Calculated properties

[HSE06] La2ScSi2 (space group Immm): computed energy gap = 0.00 eV
[SCAN+rVV10] ScAsSe3 (space group P21/m, no. 11): computed energy gap = 0.95 eV
[HSE06] SnSe2 (space group Pa-3) (remark: without LO-TO splitting): ω_max(Γ) = 273 cm^-1
[PBEsol+DMFT] TaVS5 (space group P-1): computed energy gap = 0.00 eV
[HISS] Ge3C (space group P63mc, no. 186): lowest q = 0 optical phonon frequency ν_opt (minus sign if imaginary) = 61.85 cm^-1
[r2SCAN+D4] ordered Ba0.5Sr0.5O2 (space group Cmmm, no. 65), -0.5% biaxial strain in the (100) plane: strain energy per atom = 0.415 meV per atom, avg. in-plane stress (+ = tension) = -0.891 GPa
[rVV10] NaTaOCl4 (space group C2, no. 5), -2.4% biaxial strain in the (100) plane, other dimensions held (remark: without LO-TO splitting): ω_max(Γ) = 599 cm^-1
[r2SCAN+rVV10] Mn2NiGe (space group P4/mmm, no. 123): net magnetization = 1.92 Bohr magnetons per atom
[PET-MAD-S 1.6 (machine-learned potential)] Li3H2F (space group Immm, no. 71): bulk elastic modulus = 47 GPa
[r2SCAN] Ti4GaSn (space group P-6m2, no. 187), -3% biaxial strain in the (11-20) plane: a-axis length = 4.543 Å, lattice constant c = 5.385 Å, crystal density = 6.397 g cm⁻³, average nearest-neighbour interatomic distance = 2.635 Å, shortest Ga–X distance (X in the first shell) = 2.621 Å, longest Ga–neighbour distance in the first coordination sphere = 3.009 Å
[rVV10] GaBr2Cl (space group P1, no. 1): heat of formation = -1.08 eV atom⁻¹
[PBEsol] PtPd (space group P-6m2, no. 187): basal-plane ρe-ph at 300 K = 14.40 uOhm cm, phonon resistivity ρph parallel to c at T = 300 K = 29.76 uOhm cm, λ = 0.633, electron mean free path at 300 K = 3.635 nm
[r2SCAN] ZnSiO3 (space group Amm2): computed minimum direct band gap = 3.517 eV
[HSE06] CaFeCoSiP (space group Imm2, no. 44): mean atomic volume = 14.2 Å³ per atom
[HISS] NaLi3B2F10 (space group C2/m, no. 12), +0.5% biaxial strain in the (001) plane: lowest q = 0 optical phonon frequency ν_opt (minus sign if imaginary) = -77.38 cm^-1
[BLYP] HfNbSn (space group I4/mmm, no. 139): DOS near EF (about ±0.2 eV) = 0.588 states/eV per atom
[PBEsol] CdIn4Bi4S (space group R3m, no. 160): mean atomic volume = 35.3 Å³ per atom
[r2SCAN] RbAgSeTe2 (space group C2/c): lowest q = 0 optical phonon frequency ν_opt (minus sign if imaginary) = 24.64 cm^-1
[r2SCAN+D3(BJ)] BaSrTe2O8 (space group R-3, no. 148): mean atomic volume = 16.7 Å³ per atom
[PET-OMat-S (machine-learned potential)] NiCu3Mg2 (space group P-3m1, no. 164), on the lattice of NiCu3Al2 (remark: without LO-TO splitting): ω_max(Γ) = 340 cm^-1
[r2SCAN] NbSbP2O10 (space group P4mm), +0.8% biaxial strain in the (001) plane: mean atomic volume = 11.8 Å³ per atom
[MACE-MPA-0 (machine-learned potential)] Heusler HfPd2Sn (space group Fm-3m): heat of formation = -0.71 eV atom⁻¹
[LDA] InGa3N3As (space group Cm, no. 8): computed energy gap = 0.00 eV
[HSEsol] CaO2 (space group Immm, no. 71), at 10 GPa: computed minimum direct band gap = 4.585 eV
[mBEEF] BaInGe (space group C2/m, no. 12) (remark: doubtful: it includes the strain energy of another functional's geometry): heat of formation = -0.56 eV atom⁻¹
[r2SCAN+SOC] Cu4HfTe4 (space group I-42m): reciprocal of the direction-averaged inverse hole effective mass = 0.548 m_e
[HSE06] Au4Ca4Bi3Sb (space group P-43m, no. 215): heat of formation = -0.80 eV atom⁻¹
[PBEsol] V4AuC2S (space group P-6m2, no. 187): mean atomic volume = 11.5 Å³ per atom
[r2SCAN0+SOC] Sr4MgO5 (space group I4/mmm, no. 139): computed energy gap = 5.71 eV
[BEEF-vdW] TiTa3Zr2N6 (space group R32, no. 155): DOS near EF (about ±0.4 eV) = 0.407 states/eV per atom
[r2SCAN] BeHgZnS3 (space group Imm2, no. 44), -1.5% biaxial strain in the (100) plane (remark: without LO-TO splitting): ω_max(Γ) = 546 cm^-1
[PET-OMat-S (machine-learned potential)] Au3Pd2In (space group P-6m2, no. 187): GH = 22.53 GPa, Hill-averaged Young's modulus = 63.62 GPa, elastic constant C11 = 127.1 GPa, elastic constant C12 = 104.2 GPa, elastic constant C13 = 113.9 GPa, elastic constant C33 = 209.4 GPa